Within DFT-PBEsol, a (010) slab of ordered CdS₀.₅Se₀.₅ in #26 (7.3 Å thin film) is found to have a mean nearest-neighbour (NN) spacing of 2.538 angstrom, a distance between the top and bottom atomic planes of the slab of 5.420 angstrom and a shortest interatomic distance of 2.508 angstrom. The (100) surface of SiC in Ama2 (5.7 Å film) was studied in PET-OMat-S (machine-learned potential), where its specific surface energy equals -0.24 J/m². Experimentally, SiC (phase not stated) has a mean surface energy of 2.8 J/m² (ceramic). A (100) slab of ferroelectric orthorhombic HfO₂ (7.9 Å thin film) was studied in rev-vdW-DF2, where its calculated energy band gap equals 3.99 eV. In the lab, bulk HfO2 (monoclinic, P21/c) shows a band gap of 5.8 eV. A sheet of BiCrS2Br2 in Pmm2 (2 layers) was studied in rev-vdW-DF2 (remark: doubtful), where its electron work function equals 6.13 eV. Bi_Hf in ordered Hf₀.₂₅Zr₀.₇₅N in #65 (1-in-4 replacement) was studied in PET-OMat-S (machine-learned potential), where its ΔE_sub equals 7.03 eV. ordered In₀.₅Ga₀.₅Se in #160 was studied in DFT (LDA), where its formation energy equals -0.50 eV atom⁻¹. A (010) slab of Nb₂WVO₈ in #35 (6.8 Å thin film) was studied in DFT-PBEsol (remark: not the ground state; doubtful), where its specific surface energy equals 0.98 J/m². Sr₂ZrTiO₆ in #225 was studied in PW91 (remark: doubtful: it includes the strain energy of another functional's geometry), where its ΔH_mix relative to SrTiO₃ (Pm3̄m) and SrZrO₃ (Pm3̄m) equals 1.759 meV atom⁻¹.